DFT results

(101) face of α-cristobalite (SiO2) bearing 4.9 single silanols (≡Si–OH) per square nanometre, reaction O-GaEt2* + H2 → O-GaHEt* + C2H6 (co-reactant's ligand exchange; following O-H* + GaEt3 → O-GaEt2* + C2H6; the grafted Ga is bonded to one O and one OH of the surface), 1.63 nm² cell | rev-vdW-DF2//r2SCAN+rVV10 (remark: not checked against measurements) | adsorption energy E_ads of the reactant (negative = exothermic): -0.08 eV | reaction energy after byproduct desorption, relative to the separated reactants: -0.32 eV | energy of the adsorbed products relative to the separated reactants, prior to desorption: -0.57 eV | desorption energy E_des of the gaseous product: 0.25 eV
ordered Hf0.5Zr0.5O2 (Pc), Ta-Sc pair (Ta_Hf–Sc_Hf), polar orthorhombic phase, Hf and Zr in alternate (001) planes, charge +1, spin 1/2, about C1 symmetry, nucleus: Hf with 7 O at 2.04 to 2.25 Å, 2.25 Å from the atom with the most spin | PBEsol on HSE06 geometries (remark: the isotropic part lacks core polarization) | ¹⁷⁷Hf Fermi contact hyperfine interaction: -11.8 MHz | ¹⁷⁷Hf dipolar HFC A_dip (A∥ = A_iso + 2A_dip): -0.31 MHz